{"formula": "Mg3S2Se", "sg": "P-4m2", "xc": "GLLB-SC", "remark": "doubtful", "harmonic average of the effective mass of holes over crystal directions [m₀]": 1.265}
{"formula": "PSeSn", "sg": "Pnna, No. 52", "case": "-3% biaxial strain parallel to (001), zero out-of-plane strain", "xc": "rev-vdW-DF2", "harmonic average of the effective mass of holes over crystal directions [m₀]": 0.462, "elastic strain energy [meV per atom]": 13.59, "mean in-plane stress (negative in compression) [GPa]": -2.815}
{"formula": "dichlorodifluoromethane (CCl2F2)", "sg": "Fdd2, No. 43", "case": "at 3 GPa", "xc": "r2SCAN+D3(BJ)", "remark": "doubtful", "harmonic average of the effective mass of holes over crystal directions [m₀]": 5.575}
{"formula": "H3Te2", "sg": "P1, No. 1", "xc": "TASK", "harmonic average of the effective mass of holes over crystal directions [m₀]": 0.471}
{"formula": "C17H22B10", "sg": "P-1, No. 2", "case": "at 2 GPa", "xc": "r2SCAN+D3(BJ)", "remark": "doubtful", "harmonic average of the effective mass of holes over crystal directions [m₀]": 3.125}
{"formula": "C12H12Cl4N2Pd", "sg": "P-1, No. 2", "xc": "rVV10", "remark": "doubtful", "harmonic average of the effective mass of holes over crystal directions [m₀]": 2.318}
{"formula": "ordered Al0.8Ga0.2P", "sg": "I-4, No. 82", "xc": "mBJ", "harmonic average of the effective mass of holes over crystal directions [m₀]": 0.393}
{"formula": "CdClI", "sg": "P2_1/m, No. 11", "case": "[001] axis strained uniaxially by +1.2%", "xc": "DFT-LDA", "harmonic average of the effective mass of holes over crystal directions [m₀]": 0.713}